[r2SCAN] Si, complex of Pt on a lattice site and C on a lattice site (Pt_Si–C_Si), charge -1, Cs but nearly C3v symmetry, atom: the defect's C, with 3 Si and 1 Pt as neighbours: maximum eigenvalue of the atom's 3×3 on-site Hessian block (all other atoms frozen) = 16.3 eV/Å², on-site force constant along the intermediate principal axis (all other atoms fixed) = 16.1 eV/Å², on-site force constant along the softest direction (all other atoms fixed) = 10.2 eV/Å²
[r2SCAN] GaN, complex of a H interstitial defect and Cd substituting for Ga (H_i–Cd_Ga), charge 0, Cs symmetry, atom: the defect's H, with 1 N as neighbours: maximum eigenvalue of the atom's 3×3 on-site Hessian block (all other atoms frozen) = 38.1 eV/Å², on-site force constant along the intermediate principal axis (all other atoms fixed) = 3.78 eV/Å², on-site force constant along the softest direction (all other atoms fixed) = 3.47 eV/Å², H − D isotopic difference in harmonic zero-point vibrational energy (ZPVE) = 92 meV
[r2SCAN] monoclinic ZrO2 (P21/c), C on O's site next to Ti on Zr's site, charge +2, at a 3-fold site of O, C1 symmetry, atom: the defect's C, with 2 O, 1 Ti and 2 Zr as neighbours: maximum eigenvalue of the atom's 3×3 on-site Hessian block (all other atoms frozen) = 28.3 eV/Å², on-site force constant along the intermediate principal axis (all other atoms fixed) = 20.5 eV/Å², on-site force constant along the softest direction (all other atoms fixed) = 11.8 eV/Å²
[r2SCAN] corundum (Al2O3), complex of a missing O atom and C substituting for Al (v_O–C_Al), charge +3, C1 symmetry, atom: the defect's C, with 3 O as neighbours: maximum eigenvalue of the atom's 3×3 on-site Hessian block (all other atoms frozen) = 73.9 eV/Å², on-site force constant along the intermediate principal axis (all other atoms fixed) = 69.9 eV/Å², on-site force constant along the softest direction (all other atoms fixed) = 22.4 eV/Å²
[r2SCAN] β-Si3N4 (P6_3/m, #176), Si self-interstitial (Si_i), charge -1, Cs symmetry, atom: the defect's Si, with 1 N and 2 Si as neighbours: maximum eigenvalue of the atom's 3×3 on-site Hessian block (all other atoms frozen) = 16.1 eV/Å², on-site force constant along the intermediate principal axis (all other atoms fixed) = 10.2 eV/Å², on-site force constant along the softest direction (all other atoms fixed) = 2.98 eV/Å²
[r2SCAN] 4H-SiC, complex of an O interstitial defect and B substituting for C (O_i–B_C), 4H polytype, charge +1, Cs symmetry, atom: the defect's B, with 1 O and 2 Si as neighbours: maximum eigenvalue of the atom's 3×3 on-site Hessian block (all other atoms frozen) = 40.2 eV/Å², on-site force constant along the intermediate principal axis (all other atoms fixed) = 33.6 eV/Å², on-site force constant along the softest direction (all other atoms fixed) = 8.38 eV/Å²
[r2SCAN] bixbyite In2O3 (Ia-3, #206), N substituting for O (N_O), charge +2, C1 symmetry, atom: the defect's N, with 1 O and 3 In as neighbours: maximum eigenvalue of the atom's 3×3 on-site Hessian block (all other atoms frozen) = 26.6 eV/Å², on-site force constant along the intermediate principal axis (all other atoms fixed) = 8.30 eV/Å², on-site force constant along the softest direction (all other atoms fixed) = 8.03 eV/Å²
[r2SCAN] α-quartz SiO2 (P3_221, #154), complex of Ga substituting for Si and C substituting for Si (Ga_Si–C_Si), charge -1, C1 symmetry, atom: the defect's C, with 4 O as neighbours: maximum eigenvalue of the atom's 3×3 on-site Hessian block (all other atoms frozen) = 46.7 eV/Å², on-site force constant along the intermediate principal axis (all other atoms fixed) = 36.7 eV/Å², on-site force constant along the softest direction (all other atoms fixed) = 32.2 eV/Å²
[r2SCAN] diamond-cubic Ge (Fd-3m), interstitial C, at the measured lattice, charge 0, Cs symmetry, atom: the defect's C, with 3 Ge as neighbours (remark: the ground state's spin is unsure): maximum eigenvalue of the atom's 3×3 on-site Hessian block (all other atoms frozen) = 22.1 eV/Å², on-site force constant along the intermediate principal axis (all other atoms fixed) = 22.0 eV/Å², on-site force constant along the softest direction (all other atoms fixed) = 2.60 eV/Å²
[r2SCAN] ZnGaInO4 (P2/m, #10), complex of the O self-interstitial and Al substituting for Ga (O_i–Al_Ga), Ga and Zn ordered in rows, charge +1, C1 but nearly Cs symmetry, atom: the defect's O, with 1 O and 2 In as neighbours (remark: a nearby empty level may soften the modes too much): maximum eigenvalue of the atom's 3×3 on-site Hessian block (all other atoms frozen) = 36.7 eV/Å², on-site force constant along the intermediate principal axis (all other atoms fixed) = 6.87 eV/Å², on-site force constant along the softest direction (all other atoms fixed) = 4.63 eV/Å²
[r2SCAN] sinoite (Si2N2O), complex of a N-on-O antisite defect and F substituting for O (N_O–F_O), charge 0, Cs symmetry, atom: the defect's N, with 2 Si as neighbours: maximum eigenvalue of the atom's 3×3 on-site Hessian block (all other atoms frozen) = 72.9 eV/Å², on-site force constant along the intermediate principal axis (all other atoms fixed) = 11.3 eV/Å², on-site force constant along the softest direction (all other atoms fixed) = 4.81 eV/Å²
[r2SCAN] 2H-MoS2 (P6_3/mmc, #194), complex of a H interstitial defect and a H interstitial defect (H_i–H_i), 2H polytype, at the measured lattice, charge 0, Ci symmetry, atom: the other of the defect's two H, with 1 H as neighbours: maximum eigenvalue of the atom's 3×3 on-site Hessian block (all other atoms frozen) = 31.9 eV/Å², on-site force constant along the intermediate principal axis (all other atoms fixed) = 1.26 eV/Å², on-site force constant along the softest direction (all other atoms fixed) = 0.73 eV/Å², H − D isotopic difference in harmonic zero-point vibrational energy (ZPVE) = 57 meV
[r2SCAN] HfO2 (Pca21), N on O's site next to interstitial H, charge 0, at a 3-fold site of O, C1 symmetry, atom: the defect's N, with 1 H, 3 Hf and 1 O as neighbours: maximum eigenvalue of the atom's 3×3 on-site Hessian block (all other atoms frozen) = 44.4 eV/Å², on-site force constant along the intermediate principal axis (all other atoms fixed) = 25.5 eV/Å², on-site force constant along the softest direction (all other atoms fixed) = 14.0 eV/Å²
[r2SCAN] 2H-WSe2 (P63/mmc), vacancy of W next to interstitial H, 2H polytype, at the measured lattice, charge -1, C2v symmetry, atom: the defect's H, with 2 W as neighbours (remark: the ground state's spin is unsure; may depend on the cell's size and k-points): maximum eigenvalue of the atom's 3×3 on-site Hessian block (all other atoms frozen) = 6.08 eV/Å², on-site force constant along the intermediate principal axis (all other atoms fixed) = 5.82 eV/Å², on-site force constant along the softest direction (all other atoms fixed) = 2.35 eV/Å², H − D isotopic difference in harmonic zero-point vibrational energy (ZPVE) = 60 meV
[r2SCAN] zinc-blende GaAs (F-43m), Si on As's site, charge -1, Td symmetry, atom: the defect's Si, with 4 Ga as neighbours: maximum eigenvalue of the atom's 3×3 on-site Hessian block (all other atoms frozen) = 13.0 eV/Å², on-site force constant along the intermediate principal axis (all other atoms fixed) = 13.0 eV/Å², on-site force constant along the softest direction (all other atoms fixed) = 13.0 eV/Å²
[r2SCAN] ZrHfO4 (Pc, #7), complex of N substituting for O and C substituting for O (N_O–C_O), polar orthorhombic phase, Hf and Zr in alternate (001) planes, charge +1, at a 4-fold site of O, C1 symmetry, atom: the defect's N, with 1 C, 2 Zr, 2 Hf and 1 O as neighbours: maximum eigenvalue of the atom's 3×3 on-site Hessian block (all other atoms frozen) = 48.5 eV/Å², on-site force constant along the intermediate principal axis (all other atoms fixed) = 18.7 eV/Å², on-site force constant along the softest direction (all other atoms fixed) = 6.34 eV/Å²
[r2SCAN] zinc-blende SiGe (F-43m), interstitial F, an ordered alloy, charge -1, C3v symmetry, atom: the defect's F, with 1 Si as neighbours (remark: the cell may be too small; may depend on the cell's size and k-points): maximum eigenvalue of the atom's 3×3 on-site Hessian block (all other atoms frozen) = 6.45 eV/Å², on-site force constant along the intermediate principal axis (all other atoms fixed) = 4.21 eV/Å², on-site force constant along the softest direction (all other atoms fixed) = 4.20 eV/Å²
[r2SCAN] β-Ga2O3 (C2/m), N on O's site next to a vacancy of Ga, charge +4, at a 4-fold site of Ga and a 4-fold site of O, C1 but nearly Cs symmetry, atom: the defect's N, with 3 O as neighbours: maximum eigenvalue of the atom's 3×3 on-site Hessian block (all other atoms frozen) = 74.5 eV/Å², on-site force constant along the intermediate principal axis (all other atoms fixed) = 70.2 eV/Å², on-site force constant along the softest direction (all other atoms fixed) = 23.9 eV/Å²